[HSE06] diamond cubic elemental silicon (space group Fd-3m), vacancy–Li complex (V_{Si}–Li_{i}), charge +1, spin 1, about C3v symmetry, nucleus: Si with 4 Si at 2.35 to 2.39 Å, 6.68 Å from the atom with the most spin, mean of 3 alike (remark: the isotropic part lacks core polarization): ²⁹Si Fermi contact term = 3.22 MHz, ²⁹Si anisotropic HFCC A_aniso (A∥ = A_iso + 2A_aniso) = 1.15 MHz
[PBEsol on HSE06 geometries] 4H-carborundum (space group P63mc), F at the C position adjacent to vanadium at the Si position, 4H polytype, charge 0, spin 1, on the hexagonal site of Si and the quasi-cubic site of C, about Cs symmetry, nucleus: Si with 4 C at 1.86 to 1.89 Å, 3.05 Å from the atom with the most spin, mean of 2 alike (remark: the isotropic part lacks core polarization): ²⁹Si Fermi contact term = -2.41 MHz, ²⁹Si anisotropic HFCC A_aniso (A∥ = A_iso + 2A_aniso) = -0.29 MHz
[HSE06] zinc-blende Si0.5Ge0.5 (space group F-43m), Co at the Si position (Co_{Si}), an ordered alloy, charge -1, spin 1, about Cs symmetry, nucleus: Si with 4 Ge at 2.41 to 2.42 Å, 3.9 Å from the atom with the most spin, mean of 2 alike (remark: rough, as it's sensitive to the k-mesh; the isotropic part lacks core polarization): ²⁹Si Fermi contact term = -4.15 MHz, ²⁹Si anisotropic HFCC A_aniso (A∥ = A_iso + 2A_aniso) = 0.98 MHz
[HSE06] quartz (silicon(IV) oxide) (space group P3221), C–S complex (C_{O}–S_{O}), charge +1, spin 1/2, about C1 symmetry, nucleus: Si with 3 O at 1.61 Å and 1 C at 1.86 Å, 1.86 Å from the atom with the most spin (remark: the isotropic part lacks core polarization): ²⁹Si Fermi contact term = 39.9 MHz, ²⁹Si anisotropic HFCC A_aniso (A∥ = A_iso + 2A_aniso) = 1.02 MHz
[DD-PBE0 on HSE06 geometries] ZrSiO4 (space group I41/amd), Al on Si's site next to P on Si's site, charge +1, spin 1/2, about Cs symmetry, nucleus: Si with 4 O at 1.62 to 1.63 Å, 3.54 Å from the atom with the most spin, mean of 2 alike (remark: the isotropic part lacks core polarization): ²⁹Si Fermi contact term = 1.17 MHz, ²⁹Si anisotropic HFCC A_aniso (A∥ = A_iso + 2A_aniso) = -0.32 MHz
[PBEsol on HSE06 geometries] beta-trisilicon tetranitride, C–Mg complex (C_{Si}–Mg_{Si}), charge -1, spin 1/2, about C1 symmetry, nucleus: Si with 4 N at 1.70 to 1.75 Å, 1.7 Å from the atom with the most spin (remark: the isotropic part lacks core polarization): ²⁹Si Fermi contact term = 20.4 MHz, ²⁹Si anisotropic HFCC A_aniso (A∥ = A_iso + 2A_aniso) = -1.08 MHz
[HSE06] sinoite (disilicon dinitride oxide), Cr at the Si position (Cr_{Si}), charge +1, spin 1/2, about C1 symmetry, nucleus: Si with 1 O at 1.61 Å and 3 N at 1.71 to 1.76 Å, 3.07 Å from the atom with the most spin (remark: the isotropic part lacks core polarization): ²⁹Si Fermi contact term = -11.9 MHz, ²⁹Si anisotropic HFCC A_aniso (A∥ = A_iso + 2A_aniso) = -0.96 MHz